Relaxed structures from a DFT study of In on Si's site next to interstitial Fe in Si (Fd-3m)

They can include metastable forms and reference structures, such as a clean host or a free molecule. Learned potentials proposed many of the starting structures, and made any amorphous part.

A periodic cell (FeInSi215, net moment 3 μB), relaxed in HSE06:
217
Lattice="16.3327 0 0 0 0 16.3327 0 -16.3327 0" pbc="T T T"
Si 6.104 -15.686 0.623
Si 3.363 -12.895 0.641
Si 8.885 -12.914 0.643
Si 6.145 -10.169 0.65
Si 0.68 -15.653 0.68
Si 11.571 -15.649 0.683
Si 14.293 -12.93 0.679
Si 0.679 -10.205 0.682
Si 11.572 -10.206 0.677
Si 3.406 -7.49 0.684
Si 8.853 -7.481 0.675
Si 14.291 -7.486 0.678
Si 0.678 -4.768 0.679
Si 6.125 -4.771 0.677
Si 11.574 -4.764 0.675
Si 3.394 -2.053 0.672
Si 8.872 -2.062 0.656
Si 14.292 -2.041 0.678
Si 4.624 -14.387 1.902
Si 7.595 -11.47 1.932
Si 10.204 -14.284 2.036
Si 15.652 -14.292 2.041
Si 12.931 -11.569 2.039
Si 4.768 -8.851 2.045
Si 10.237 -8.817 2.04
Si 15.648 -8.844 2.041
Si 2.038 -6.129 2.04
Si 7.487 -6.128 2.04
Si 12.939 -6.117 2.039
Si 4.75 -3.416 2.028
Si 10.217 -3.411 2.046
Si 15.642 -3.414 2.038
Si 2.011 -0.721 2.036
Si 7.506 -0.72 2.021
Si 12.933 -0.682 2.041
Si 2.037 -11.555 2.057
Si 3.346 -15.686 3.381
Si 8.904 -15.686 3.424
Si 14.291 -15.652 3.402
Fe 6.125 -15.616 3.403
Si 0.679 -12.931 3.404
In 6.125 -12.871 3.403
Si 11.571 -12.931 3.401
Si 3.372 -10.169 3.423
Si 8.878 -10.169 3.382
Si 14.291 -10.209 3.402
Si 0.661 -7.47 3.404
Si 6.125 -7.485 3.402
Si 11.589 -7.47 3.401
Si 3.399 -4.771 3.403
Si 8.851 -4.771 3.402
Si 14.291 -4.765 3.402
Si 0.658 -2.062 3.402
Si 6.125 -2.092 3.402
Si 11.592 -2.062 3.403
Si 10.212 -11.555 4.748
Si 2.045 -14.284 4.768
Si 12.93 -14.292 4.764
Si 15.652 -11.569 4.766
Si 7.482 -8.851 4.76
Si 2.013 -8.817 4.765
Si 12.934 -8.844 4.763
Si 4.762 -6.128 4.765
Si 10.212 -6.129 4.765
Si 15.643 -6.117 4.766
Si 2.033 -3.411 4.759
Si 7.5 -3.416 4.777
Si 12.941 -3.414 4.767
Si 4.744 -0.72 4.783
Si 10.239 -0.721 4.769
Si 15.649 -0.682 4.764
Si 7.626 -14.387 4.903
Si 4.655 -11.47 4.873
Si 11.569 -15.653 6.125
Si 0.679 -15.649 6.121
Si 14.29 -12.93 6.126
Si 0.677 -10.206 6.128
Si 11.571 -10.205 6.122
Si 3.397 -7.481 6.13
Si 8.844 -7.49 6.121
Si 14.292 -7.486 6.127
Si 0.676 -4.764 6.13
Si 6.124 -4.771 6.128
Si 11.572 -4.768 6.126
Si 3.378 -2.062 6.149
Si 8.856 -2.053 6.133
Si 14.29 -2.041 6.127
Si 6.146 -15.686 6.181
Si 3.365 -12.914 6.162
Si 8.887 -12.895 6.164
Si 6.104 -10.169 6.155
Si 4.759 -14.284 7.482
Si 10.226 -14.285 7.504
Si 15.649 -14.291 7.488
Si 2.01 -11.571 7.517
Si 7.47 -11.555 7.49
Si 12.93 -11.568 7.486
Si 4.762 -8.817 7.514
Si 10.206 -8.848 7.484
Si 15.65 -8.847 7.488
Si 2.038 -6.122 7.489
Si 7.488 -6.129 7.49
Si 12.93 -6.127 7.488
Si 4.769 -3.411 7.495
Si 10.214 -3.411 7.492
Si 15.65 -3.4 7.488
Si 2.034 -0.671 7.494
Si 7.491 -0.721 7.517
Si 12.929 -0.68 7.487
Si 8.847 -15.653 8.847
Si 14.291 -15.653 8.847
Si 3.406 -15.649 8.849
Si 6.123 -12.931 8.848
Si 3.399 -10.206 8.85
Si 8.845 -10.205 8.848
Si 14.29 -10.207 8.848
Si 0.679 -7.487 8.848
Si 11.568 -7.488 8.846
Si 8.849 -4.768 8.849
Si 14.291 -4.764 8.847
Si 11.57 -2.042 8.848
Si 0.66 -12.931 8.867
Si 11.583 -12.929 8.86
Si 6.124 -7.47 8.866
Si 3.398 -4.764 8.852
Si 6.125 -2.062 8.87
Si 0.677 -2.042 8.85
Si 2.04 -14.291 10.211
Si 7.486 -14.292 10.208
Si 12.936 -14.292 10.214
Si 4.761 -11.569 10.208
Si 10.209 -11.568 10.208
Si 15.643 -11.567 10.217
Si 2.04 -8.847 10.21
Si 7.486 -8.844 10.212
Si 12.93 -8.846 10.207
Si 4.761 -6.117 10.217
Si 10.21 -6.127 10.208
Si 15.652 -6.125 10.208
Si 2.039 -3.4 10.21
Si 7.49 -3.414 10.218
Si 12.931 -3.403 10.208
Si 4.763 -0.682 10.211
Si 10.21 -0.68 10.207
Si 15.651 -0.68 10.209
Si 0.68 -15.653 11.569
Si 6.125 -15.652 11.569
Si 11.57 -15.653 11.568
Si 3.402 -12.93 11.57
Si 8.848 -12.93 11.567
Si 14.291 -12.93 11.569
Si 0.679 -10.207 11.57
Si 6.125 -10.209 11.569
Si 11.57 -10.207 11.567
Si 3.4 -7.486 11.568
Si 8.85 -7.486 11.569
Si 14.291 -7.486 11.569
Si 0.68 -4.764 11.569
Si 6.125 -4.765 11.569
Si 11.57 -4.764 11.568
Si 3.4 -2.041 11.57
Si 8.849 -2.041 11.568
Si 14.291 -2.042 11.569
Si 4.764 -14.292 12.93
Si 10.21 -14.291 12.927
Si 15.646 -14.292 12.924
Si 2.041 -11.568 12.93
Si 7.488 -11.569 12.929
Si 12.94 -11.567 12.92
Si 4.764 -8.844 12.926
Si 10.21 -8.847 12.928
Si 15.653 -8.846 12.93
Si 2.04 -6.127 12.93
Si 7.488 -6.117 12.921
Si 12.931 -6.125 12.929
Si 4.76 -3.414 12.919
Si 10.21 -3.4 12.928
Si 15.652 -3.403 12.929
Si 2.04 -0.68 12.931
Si 7.487 -0.682 12.927
Si 12.932 -0.68 12.928
Si 3.402 -15.653 14.29
Si 14.292 -15.653 14.29
Si 8.844 -15.649 14.289
Si 0.667 -12.929 14.277
Si 6.126 -12.931 14.289
Si 11.59 -12.931 14.27
Si 3.405 -10.205 14.289
Si 8.851 -10.206 14.288
Si 14.293 -10.207 14.29
Si 0.681 -7.488 14.292
Si 6.126 -7.47 14.271
Si 11.571 -7.487 14.289
Si 3.401 -4.768 14.288
Si 8.852 -4.764 14.286
Si 14.292 -4.764 14.29
Si 6.125 -2.062 14.268
Si 0.679 -2.042 14.29
Si 11.573 -2.042 14.287
Si 2.024 -14.285 15.634
Si 12.933 -14.291 15.65
Si 4.779 -11.555 15.648
Si 10.24 -11.571 15.62
Si 7.488 -8.817 15.623
Si 12.932 -8.847 15.65
Si 4.762 -6.129 15.648
Si 10.212 -6.122 15.648
Si 15.652 -6.127 15.65
Si 2.035 -3.411 15.646
Si 7.481 -3.411 15.643
Si 12.932 -3.401 15.65
Si 4.758 -0.721 15.621
Si 10.216 -0.671 15.644
Si 7.491 -14.284 15.656
Si 15.652 -11.568 15.651
Si 2.043 -8.848 15.654
Si 15.653 -0.68 15.65
